Compound & Symmetry & System & Method & Remark & Result \\
\hline
La$_{2}$MgRuO$_{6}$ & R$\bar{3}$ & Al in an interstitial position & r2SCAN meta-GGA & with the framework broken & E$_{b}$ of one added Al atom -0.67 eV \\
LiNiIn$_{4}$ & I4/mcm & - & r2SCAN+rVV10 & - & volume per atom 20 Å³ per atom \\
Ta2Mo3Si & P63/mmc & (10-13) surface & r2SCAN+rVV10 & - & surface energy σ 3.2 J/m^2 \\
β-Ca$_{3}$Al$_{2}$N$_{4}$ & - & (100) facet & r2SCAN+rVV10 & - & surface energy σ 1.3 J/m^2 \\